* bilayer of MoSiGeN4 (N-Ge-N-Mo-N-Si-N from the bottom) on WSi2N4 with its upper layer shifted 5/12 of the cell's long diagonal from AbBcBbA AcCbCcA stacking, sites lettered from the bottom, anions in capitals, strained to a common lattice, AbBcBbA BaAcAaB is at 1/3: r²SCAN+rVV10 (remark: not checked against measurements) ΔE vs. AbBcBbA BaAcAaB stacking 14.43 meV per unit cell, interlayer distance between facing atomic planes 2.906 Å, electrostatic potential jump from the vacuum below to the vacuum above 614.8 mV